DFT results

Li2Ba2PBi (space group P-6m2); HSE06; crystal density 5.008 g cm⁻³; average nearest-neighbor distance ⟨d_NN⟩ 2.978 Å; unit-cell parameter a 4.748 Å; c 8.976 Å; average P-site bond length (3 nearest neighbors) 2.741 Å
M'-type lutetium orthotantalate, (010) biaxial strain, ε = -1.5%; r2SCAN; absorption edge at α = 10 μm⁻¹ 5.089 eV; R(589 nm) 14.07 %; refractive index at a wavelength of 589 nm 2.200; optical constant k at λ = 589 nm 0.000; refractive index at a wavelength of 193 nm 2.534; optical constant k at λ = 193 nm 0.928
SrCo3B (space group Imma); r2SCAN; longitudinal sound speed in the polycrystalline material 4.637 km/s; transverse sound velocity v_t of the polycrystalline aggregate 2.168 km/s; θ_D from elastic constants 295.0 K
AuCd2InSe4 (space group Cm); vdW-DF-C09; average volume per atom 28 Å³/atom
FeNi2Au (space group R-3m), -0.75% biaxial strain in the (0001) plane; EAM (force field); average volume per atom 13 Å³/atom
MnAgCuAl (space group F-43m), (001) biaxial strain, ε = +2%; PBEsol; net magnetic moment μ 0.9 Bohr magnetons per atom
Co2Ni2In2BiSb (space group Pm); PET-OMat-S (machine-learned potential); average volume per atom 18 Å³/atom
rutile molybdenum(IV) oxide, (110) biaxial strain, ε = +1.5%; r2SCAN; net magnetic moment μ 0.7 Bohr magnetons per atom
Ru3CoNiAl5 (space group P4mm); PBEsol (remark: without LO-TO splitting); highest-frequency Γ mode without LO–TO splitting 389 cm^-1
ScTiN2 (space group P4/mmm), cell parameters taken from ScZrN2; PBEsol; density of electronic states g(E) within roughly 0.2 eV on either side of the Fermi level 0.336 states/eV per atom; ⟨v_F⟩ 5.727 10⁵ m/s
NbAs2 (space group C2/m); PBEsol (remark: doubtful: it includes the strain energy of another functional's geometry); ΔE_f -0.6 eV/atom
Ba2SbAsO6 (space group Cm); r2SCAN; average volume per atom 15 Å³/atom